Simulation summary

3C-carborundum, V$_{C}$, lowest-energy structure taken separately for each charge
functional: DFT-HSE06
remark: not checked against measurements
min eig(P$_{ij}$), elastic dipole tensor, q = +1, E$_F$ − E$_{VBM}$ = 0 (positive for expansion): -5.7 eV
middle eigenvalue of the elastic dipole tensor, charge state +1, E$_F$ at the valence band maximum (positive for lattice expansion): -5.7 eV
largest principal value of the elastic dipole tensor in charge state +1 with the Fermi level at the VBM (positive for lattice expansion): 5.3 eV

monoclinic HfO2 [P21/c], Si on Hf's site next to interstitial Cu, in its lowest form at each charge
functional: DD-r2SCAN
remark: not checked against measurements
min eig(P$_{ij}$), elastic dipole tensor, q = +3, E$_F$ − E$_{VBM}$ = 0 (positive for expansion): -11.5 eV
middle eigenvalue of the elastic dipole tensor, charge state +3, E$_F$ at the valence band maximum (positive for lattice expansion): 5.9 eV
largest principal value of the elastic dipole tensor in charge state +3 with the Fermi level at the VBM (positive for lattice expansion): 11.8 eV